Q: What does r2SCAN give for Cs2AgSb (Cmcm)?
A: The shear modulus is 5 GPa and the Young's modulus is 14 GPa.

Task: estimate the PBEsol result for BaB₅O₄ (Pmn2₁, #31).
Answer: shear modulus 96 GPa and Young's modulus 235 GPa

Task: estimate the r²SCAN+rVV10 result for ZnCO3·5H2O (P-1).
Answer: shear modulus 14 GPa and Young's modulus 35 GPa

Task: estimate the r2SCAN result for CdAuS2 (P-1).
Answer: shear modulus 17 GPa and Young's modulus 45 GPa

Q: What does r2SCAN give for Ca₃Mn₂Ni₄As₆ (I4/mmm, #139)?
A: The shear modulus is 19 GPa and the Young's modulus is 53 GPa.

Q: What does r²SCAN+U give for Ti₃O₅ (Cm, #8)?
A: The shear modulus is 66 GPa and the Young's modulus is 175 GPa.

Task: estimate the r2SCAN result for full-Heusler Co₂FeAl.
Answer: shear modulus 120 GPa and Young's modulus 302 GPa

Task: estimate the r²SCAN+rVV10 result for Cd₄As₂IBr (I4̄2m, #121).
Answer: shear modulus 12 GPa and Young's modulus 31 GPa

Q: What does r²SCAN+U give for CdMnO₃ (R3̄c, #167)?
A: The shear modulus is 92 GPa and the Young's modulus is 241 GPa.

Task: estimate the r2SCAN result for Sc₃VFe₅ (R3̄m, #166).
Answer: shear modulus 64 GPa and Young's modulus 161 GPa

Task: estimate the r2SCAN result for CuHgF7 (C2/c).
Answer: shear modulus 9 GPa and Young's modulus 24 GPa

Q: What does r2SCAN give for Zn2SiO4-III (Pnma)?
A: The shear modulus is 38 GPa and the Young's modulus is 100 GPa.

Q: What does r2SCAN give for ScV₂Pd₄Sb₄ (I4̄2m, #121)?
A: The shear modulus is 30 GPa and the Young's modulus is 82 GPa.

Q: What does PBEsol give for LaTh₃Cr₈Si₈ (P4/mmm, #123)?
A: The shear modulus is 56 GPa and the Young's modulus is 147 GPa.

Q: What does r2SCAN give for Ta₁₂CrAl₅C₆ (P6̄2m, #189)?
A: The shear modulus is 118 GPa and the Young's modulus is 296 GPa.

Task: estimate the r2SCAN result for Ta5Re2Os8Al5 (P4/mmm).
Answer: shear modulus 148 GPa and Young's modulus 376 GPa

Q: What does r²SCAN+U give for NiFeHTeO₆ (P2₁, #4)?
A: The shear modulus is 80 GPa and the Young's modulus is 205 GPa.

Q: What does r2SCAN give for ThFe₂B₂ (P6₂22, #180)?
A: The shear modulus is 63 GPa and the Young's modulus is 169 GPa.

Q: What does r2SCAN give for Mn₄IrGa (P2₁/m, #11)?
A: The shear modulus is 63 GPa and the Young's modulus is 161 GPa.

Task: estimate the r2SCAN result for Ca₃N₂ (Pnma, #62).
Answer: shear modulus 34 GPa and Young's modulus 87 GPa

Task: estimate the r2SCAN result for BaFe₂O₄ (P6₃, #173).
Answer: shear modulus 29 GPa and Young's modulus 77 GPa

Task: estimate the r²SCAN+rVV10 result for CaY₂Te₄ (Fd3̄m, #227).
Answer: shear modulus 7 GPa and Young's modulus 19 GPa

Q: What does r²SCAN+rVV10 give for Ag₂SnTe₃ (C2/m, #12)?
A: The shear modulus is 22 GPa and the Young's modulus is 60 GPa.

Task: estimate the r2SCAN result for CuV₈O₂₀ (P2/m, #10).
Answer: shear modulus 25 GPa and Young's modulus 68 GPa